gaseous Cu(NEt2), name: (diethylamido)copper by binary-encounter-Bethe (BEB) theory on G0W0 levels//ωB97X-D3(BJ) (remark: not checked against measurements) => total electron-impact ionization cross section at 50 eV 17.9 Å², total electron-impact ionization cross section at 70 eV 19.1 Å², total electron-impact ionization cross section at 100 eV 18.9 Å², total electron-impact ionization cross section at 200 eV 15.8 Å², total electron-impact ionization cross section at 500 eV 9.86 Å², total electron-impact ionization cross section at 1000 eV 6.18 Å²
gaseous Ti(SH)2, name: bis(sulfanyl)titanium by binary-encounter-Bethe (BEB) theory on G0W0 levels//ωB97X-D3(BJ) (remark: not checked against measurements) => total electron-impact ionization cross section at 50 eV 13.1 Å², total electron-impact ionization cross section at 70 eV 13.2 Å², total electron-impact ionization cross section at 100 eV 12.4 Å², total electron-impact ionization cross section at 200 eV 9.40 Å², total electron-impact ionization cross section at 500 eV 5.36 Å², total electron-impact ionization cross section at 1000 eV 3.21 Å²